DFT results

When the titanium tin sulfide TiSnS3 (space group P21/m) is calculated with r²SCAN+rVV10, the shear elastic modulus is 19.8 GPa, the tensile modulus is 50.4 GPa, the Poisson's ratio ν is 0.27, the calculated density is 4.07 g/cm3, the bulk modulus B is 32.8 GPa and the A^U is 2.9. We ran r²SCAN+rVV10 on the barium lanthanum telluride Ba3LaTe4 (space group Cmmm) and found that its shear elastic modulus is 21.3 GPa, its tensile modulus is 53.9 GPa, its Poisson's ratio ν is 0.27, its calculated density is 5.49 g/cm3, its bulk modulus B is 38.5 GPa and its A^U is 2.2. We ran r2SCAN on yttrium disilicide (space group C2/m) and found that its shear elastic modulus is 60.7 GPa, its tensile modulus is 150 GPa, its Poisson's ratio ν is 0.23, its calculated density is 4.06 g/cm3, its bulk modulus B is 91.7 GPa and its A^U is 0.53. In experiments on YSi2 (phase not stated), the density is 4.35 g/cm³ (pycnometry). When HfMoCr intermetallic (space group Imma) is calculated with r2SCAN, the shear elastic modulus is 61.6 GPa, the tensile modulus is 163 GPa, the Poisson's ratio ν is 0.32, the calculated density is 10.8 g/cm3, the bulk modulus B is 150 GPa and the A^U is 0.18.